Ge atom at the [1-100]-axis symmetric tilt grain boundary on the (11-21) plane of hcp Ru, Ru-site substitution at the site of greatest compression, GB area per solute 0.84 nm² / DFT-r2SCAN (remark: this method missed its lab check) / solute binding energy relative to a substitutional site in bulk Ru, negative if bound: -0.15 eV